Simulation summary

Formula; Symmetry; Method; Result; experiment
Be₇CrSb₁₆Sn₈; No. 82; DFT (r2SCAN); "density 5.45 g/cm³; energy above competing phases 46 meV/atom; cohesive energy 3.03 eV/atom; states at Fermi level 0.06 per eV per atom"; -
AuCuSn; No. 194; DFT (r2SCAN); "density 11.39 g/cm³; energy above competing phases 266 meV/atom; cohesive energy 3.35 eV/atom; states at Fermi level 0.37 per eV per atom"; -
In₅Na₆Sb₆Sn; No. 157; DFT (r2SCAN); "density 4.49 g/cm³; energy above competing phases 90 meV/atom; cohesive energy 2.38 eV/atom; states at Fermi level 0.26 per eV per atom"; -
ZnSiSb2; I-42d; r²SCAN+rVV10; "density 5.15 g/cm³; energy above competing phases 42 meV/atom; cohesive energy 3.01 eV/atom"; -
ordered CsSmGe₀.₈₇₅Si₀.₁₂₅Se₄; No. 1; HSEsol; "density 5.13 g/cm³; energy above competing phases 0 meV/atom"; -
AgGe₂Te₃; No. 71; r²SCAN+rVV10; "density 6.99 g/cm³; energy above competing phases 24 meV/atom; cohesive energy 3.18 eV/atom; states at Fermi level 0.41 per eV per atom"; -
As₈Cd₈PdSb₈Sn₇; No. 1; r²SCAN+rVV10; "density 5.82 g/cm³; energy above competing phases 76 meV/atom; cohesive energy 2.77 eV/atom; states at Fermi level 0.18 per eV per atom"; -
Cs₃P₂; No. 15; r²SCAN+rVV10; "density 4.10 g/cm³; energy above competing phases -1 meV/atom; cohesive energy 2.41 eV/atom; states at Fermi level 0.41 per eV per atom"; -
CrB-type GaSc; -; r²SCAN+rVV10; "density 4.83 g/cm³; energy above competing phases -31 meV/atom; cohesive energy 4.32 eV/atom; states at Fermi level 0.65 per eV per atom"; -
delta-strontium metasilicate; -; r²SCAN+rVV10; "density 3.90 g/cm³; energy above competing phases 11 meV/atom; cohesive energy 6.36 eV/atom"; SrSiO3 (hexagonal SrSiO3): density 3.65 g/cm³ (single crystal)
CuScTe2; C2/m; r²SCAN+rVV10; "density 6.04 g/cm³; energy above competing phases 14 meV/atom; cohesive energy 4.25 eV/atom"; -
copper vanadium selenide; No. 215; r²SCAN+rVV10; "density 5.47 g/cm³; cohesive energy 4.07 eV/atom"; -
AuNa₅O₃; No. 12; DFT (r2SCAN); "density 4.39 g/cm³; energy above competing phases 24 meV/atom; cohesive energy 3.15 eV/atom"; -
In₃Pt₂Sc₃; No. 189; r²SCAN+rVV10; "density 9.03 g/cm³; energy above competing phases -29 meV/atom; cohesive energy 5.06 eV/atom; states at Fermi level 0.55 per eV per atom"; -
ordered Ba₀.₂₅Sr₀.₇₅TiO₃; No. 107; DFT (r2SCAN); "density 5.34 g/cm³; energy above competing phases 5 meV/atom; cohesive energy 6.45 eV/atom"; -
ordered Hf₀.₂₅Ti₀.₇₅N; No. 221; DFT (r2SCAN); "density 7.76 g/cm³; energy above competing phases 38 meV/atom; cohesive energy 6.86 eV/atom; states at Fermi level 0.41 per eV per atom"; -
O₈Si₂V₃; No. 64; DFT (r2SCAN); "density 4.30 g/cm³; energy above competing phases 15 meV/atom; cohesive energy 6.30 eV/atom"; -
La2Mn6CrRh7O24; R-3; hybrid DFT (HSE06); "density 7.01 g/cm³; energy above competing phases -1 meV/atom"; -
Al₅Cu₃Y₂; No. 72; DFT (r2SCAN); "density 4.77 g/cm³; energy above competing phases 27 meV/atom; cohesive energy 4.27 eV/atom; states at Fermi level 0.32 per eV per atom"; -
Rb24Pb7SbF48; P1; DFT (r2SCAN); "density 4.64 g/cm³; energy above competing phases 55 meV/atom; cohesive energy 3.73 eV/atom"; -
Ba₂IrO₆; No. 225; DFT (r2SCAN); "density 6.84 g/cm³; energy above competing phases 93 meV/atom; cohesive energy 4.88 eV/atom; states at Fermi level 0.47 per eV per atom"; -
LaNaNi; No. 63; DFT (r2SCAN); "density 4.16 g/cm³; energy above competing phases 48 meV/atom; cohesive energy 3.35 eV/atom; states at Fermi level 0.59 per eV per atom"; -
HfSi2O6; C2/c; DFT (r2SCAN); "density 4.82 g/cm³; energy above competing phases 50 meV/atom; cohesive energy 6.90 eV/atom"; -
KMo3Te3; P63/m; r²SCAN+rVV10; "density 6.36 g/cm³; energy above competing phases -77 meV/atom; cohesive energy 4.32 eV/atom; states at Fermi level 0.12 per eV per atom"; -